monoclinic Ba4Co6F19 (space group C2) | r²SCAN+U | highest phonon frequency: 465 cm-1 | highest longitudinal phonon frequency at gamma: 460 cm-1 | mean phonon frequency: 228 cm-1 | Debye temperature of the mean phonon frequency: 438 K | widest phonon gap: 0 cm-1 | zero point energy: 42.5 meV/atom